DFT results

| Compound | Space group | Theory | Result |
|---|---|---|---|
| Cu2O | Cmcm | DFT (r2SCAN) | electric field gradient (EFG) Vzz at oxygen nuclei -3.78 ×10²¹ V/m²; η of the EFG at O 0.92; modulus of the oxygen nuclear quadrupole coupling e²Qq/h 2.34 MHz; highest pure quadrupole resonance frequency of oxygen 0.627 MHz |
| D03 Cu3Al | - | DFT (r2SCAN) | L* value 91; CIELAB a* 5; b* value 48; CIELAB chroma 48 |
| monoclinic V6C5 | C2/m | DFT (r2SCAN) | bare conduction-electron plasma energy Ep 3.23 eV; lowest of the three principal unscreened plasma energies 2.99 eV; lowest plasmon frequency 12.55 eV; negative of the ratio of the real to the imaginary part of the permittivity at 633 nm 0.05; total solar absorptance of an opaque surface 42 %; luminous transmittance T_lum for a 10 nm thin film 25 % |
| La4Rh4Ge3 | C2/c | DFT (r2SCAN) | intraband plasma frequency 1.80 eV; √⟨v_F²⟩ 2.56 ×10⁵ m/s; ρ·λ 41.2 ×10⁻¹⁶ Ω m²; smallest intraband plasma frequency 1.64 eV; max. plasma freq. 1.95 eV; ρ0λ along the best axis 36.0 ×10⁻¹⁶ Ω m² |